Simulation summary

compound & system & method & nearest-neighbor Co-S distance (charge state +2) [Å] & nearest-neighbor Co-Zn distance (charge state +1) [Å] \\
\hline
zinc-blende ZnS & Co at an interstitial site & DD-RSH-CAM & 2.33 & 2.53 \\